Simulation summary

beta-N<sub>4</sub>Si<sub>3</sub>, point defect Rh<sub>i</sub>, M<sub>tot</sub> = 0 μ_B at q = -1, M<sub>tot</sub> = 1 μ_B at q = -2; HSE06 (remark: one charge is never the lowest (negative U); such energies were too low in their lab check); vertical photoionisation energy for electron release from charge state -2: 1.21 eV; vertical PL energy, valence band hole captured by the defect at q = -2: 4.56 eV
monoclinic HfO<sub>2</sub>, point defect Hf<sub>i</sub>, net magnetization 1 μB (q = +1), 0 μB (q = 0), metastable geometry for q = 0; r2SCAN (remark: such energies were too low in their lab check); vertical photoionisation energy for electron release from charge state 0: 1.45 eV
wurtzite GaN (space group P6<sub>3</sub>mc), point defect As<sub>Ga</sub>, M<sub>tot</sub> = 1 μ_B at q = +1, M<sub>tot</sub> = 0 μ_B at q = 0; r2SCAN (remark: one charge is never the lowest (negative U); such energies were too low in their lab check); vertical photoionisation energy for electron release from charge state 0: 1.68 eV; vertical PL energy, valence band hole captured by the defect at q = 0: 0.69 eV